Computed values

harmonic transition-state theory on optB88-vdW//rev-vdW-DF2 run on HCOOH* decomposition to CHOH* + O* over Ru(0001) in the presence of coadsorbed ethylcyclopentadienyl (EtCp) at 1.9 nm⁻², slab area 1.59 × 10⁻¹⁴ cm² per cell (remark: the same calculation in rev-vdW-DF2 missed its lab check on clean surfaces' barriers; any barrier to entering the layer is left out) finished: log10 of the reaction probability per collision from the gas (300 °C, if the layer doesn't block it) = -4.0
harmonic transition-state theory on rev-vdW-DF2 run on reaction Mo(PhEt)2* → Mo(cyclo[C(CHCH3)CHCHCHCHCH])(PhEt)* + H* on Mo(110) precovered with 0.6 PhEt per nm², 1.75 nm² cell, PhEt: ethylbenzene (remark: this method missed its lab check on clean surfaces' barriers; any barrier to entering the layer is left out; may be too fast, as any rise to the separated fragments isn't counted) finished: log10 of the reaction probability per collision from the gas (300 °C, if the layer doesn't block it) = 0.0